Simulation summary

formula	space group	case	functional	remark	result
Ga2SeS	Cm	sheet, 1L	r2SCAN+D3(BJ)	doubtful	E_vac − E_VBM 6.18 eV
Rh2Pt7(10-10) surface	P-31m	film 12.4 angstroms in thickness	PBEsol	-	near-Fermi-level density of states (DOS, window half-width ≈ 0.2 eV) 1.882 states/eV per atom
Ga2Al2PAs3	Cm	V_Ga⁰ (site 3 of 3), 32-atom host supercell, chemical potentials taken from the elemental phases	SevenNet-l3i5 (machine-learned potential)	-	defect formation enthalpy ΔH_f 2.41 eV
RuPt2CuAl2	P-4m2	Cu_i⁰, 24 atoms/cell	r2SCAN	-	largest displacement of a host atom 2.415 Å
HfTa2Nb2	-	(0001) film, approximately 10 Å thick, indexed in the ordered unit cell, with Mo on the outermost Ta sites	LDA+SOC	-	near-Fermi-level density of states (DOS, window half-width ≈ 0.2 eV) 1.224 states/eV per atom
Zr2Co2Al(010) surface	Immm	film 7.8 angstroms in thickness	r2SCAN	-	surface formation energy 2.18 J/m^2
NaCaLuH6	P-6	Na_Lu⁰, 54-atom host supercell, chemical potentials taken from the elemental phases	PBEsol	-	defect formation enthalpy ΔH_f 6.60 eV
ZnCrNiO4	Imma	-	r2SCAN	-	a-axis lattice constant 5.789 Å; b-axis length 5.835 Å; unit-cell parameter c 8.336 Å
Pu4AsP3	Pm-3m	-	PBEsol	-	formation enthalpy -1.27 eV atom⁻¹
CdZn2SSe2	I-4m2	H_i⁰, 30-atom host supercell, chemical potentials taken from the elemental phases	r2SCAN+D3(BJ)	doubtful: it includes the strain energy of another functional's geometry	defect formation enthalpy ΔH_f 2.05 eV
Ta2V2Si4AsP3	I4mm	-	GAM	-	formation enthalpy -0.52 eV atom⁻¹
Ba2Zn4In3Sn	P-4m2	Au_Zn (site 2 of 3), 1 of 16 replaced	WC	-	near-Fermi-level density of states (DOS, window half-width ≈ 0.4 eV) 0.420 states/eV per atom
Y4RhNi(001) surface	C2/c	film 5.0 angstroms in thickness	HSE06	-	calculated band gap E_g 0.00 eV
SrPS4(110) surface	P-1	film 10.8 angstroms in thickness	r2SCAN+rVV10	-	surface formation energy 0.15 J/m^2
Ca4Mg(110) surface	I4/m	film 13.6 angstroms in thickness	HSE06	doubtful: it includes the strain energy of another functional's geometry	surface formation energy 0.50 J/m^2
Y3CuAl3	P-1	V_Cu⁰, 28-atom host supercell, chemical potentials taken from the elemental phases	PBEsol	-	defect formation enthalpy ΔH_f 1.78 eV
L12 Fe3Ni(111) surface	-	film 8.0 angstroms in thickness	rVV10	-	net spin moment 1.93 μ_B/atom
Cu4In2Al2S6TeSe	P1	-	HSE06	-	formation enthalpy -0.72 eV atom⁻¹
SrCaBi2O6	R3	-	r2SCAN	doubtful: this method may have relaxed the cell to another structure than the given one	bulk modulus B_0 113 GPa
PbMn2Br6	C2/m	sheet, 1 layer	r2SCAN+rVV10	-	conduction band minimum below the vacuum level 3.77 eV
K4InBr2Cl3	C2/m	-	vdW-DF2	doubtful	m_e* 0.70 m₀
beta-GaSe	P63/mmc	C substituting for Se, 1 in 16	r2SCAN+D3(BJ)	-	a-axis lattice constant 3.733 Å; unit-cell parameter c 15.83 Å; average distance from the dopant site to its 3 nearest neighbors 1.965 Å; relative change in mean atomic volume -2.867 %
PtMn	P4/mmm	Si_Pt, 1 of 16 replaced	rVV10	doubtful: the run may have ended in a false, metastable or unconverged electronic or spin state	near-Fermi-level density of states (DOS, window half-width ≈ 0.4 eV) 0.587 states/eV per atom; largest on-site spin moment 3.316 Bohr magnetons
In7P4As3	Cm	V_In⁰ (site 1 of 7), 42 atoms/cell	PBEsol	doubtful	total spin moment per cell 0.222 Bohr magnetons; largest on-site spin moment 0.038 Bohr magnetons
Sr2Ir2InSi	P4mm	Hf_Sr (9-fold site), 1 of 8 replaced	r2SCAN	-	a-axis lattice constant 4.307 Å; unit-cell parameter c 7.691 Å; average distance from the dopant site to its 9 nearest neighbors 2.873 Å; relative change in mean atomic volume -2.294 %
Nb2S	C2/m	-	SG4	-	near-Fermi-level density of states (DOS, window half-width ≈ 0.4 eV) 0.591 states/eV per atom
GaAl3Sb4	Cm	-	PBEsol	-	a-axis lattice constant 7.500 Å; b-axis length 4.352 Å; unit-cell parameter c 14.29 Å; crystallographic density D_x 4.542 g/cm³; mean nearest-neighbour (NN) spacing 2.660 Å; mean interatomic distance between gallium and its 4 nearest neighbouring atoms 2.658 Å
HfSeTe	C2/m	sheet, 3L	LDA	-	WF 5.14 eV
Ag3Al	C2/c	-	r2SCAN	-	near-Fermi-level density of states (DOS, window half-width ≈ 0.4 eV) 0.276 states/eV per atom
B1 sodium hydride(001) surface	-	film 11.9 angstroms in thickness	HSE06@PBE	-	calculated minimum direct band gap 4.875 eV
NbIr4Al5(101) surface	P4/mmm	film 8.7 angstroms in thickness	rVV10	-	WF 4.46 eV
Pd2AuIn	P4/mmm	neutral Au vacancy, 32-atom cell, from the pure elements	HSE06	doubtful: it includes the strain energy of another functional's geometry	defect formation enthalpy ΔH_f 1.32 eV